DFT results

According to RPBE on r²SCAN geometries, amorphous Ni50Zr50 with one Zr atom replaced by Ge (averaged over sites) (remark: the same calculation in r2SCAN missed its lab check; a learned potential made the glass; some hops differ from the host atom's; only 1 site gave a value; sites were chosen for an easy hop of the host's atom) has a vacancy-hop activation energy relative to Zr self-diffusion (migration barrier difference minus binding energy) of -0.01 eV.
According to PBEsol on r²SCAN geometries, amorphous Ru50Zr50 with one Zr atom replaced by Ti (averaged over sites) (remark: the same calculation in r2SCAN missed its lab check; a learned potential made the glass; only 1 site gave a value; sites were chosen for an easy hop of the host's atom) has a vacancy-hop activation energy relative to Zr self-diffusion (migration barrier difference minus binding energy) of 0.18 eV.